Simulation summary

Crystal & Method & log10 of the hole concentration in cm⁻³ & log10 of the compensating charge concentration in cm⁻³ & Base-10 logarithm of the equilibrium solubility in cm⁻³ & Dopant chemical potential relative to saturation [eV] \\
\hline
4H-SiC, doped with 10^18 cm⁻³ Al, grown at 1900 °C with anion share 0.8 & VASP (PBEsol with hybrid band edges) & 15.88 & 14.26 & 19.93 & -1.39 \\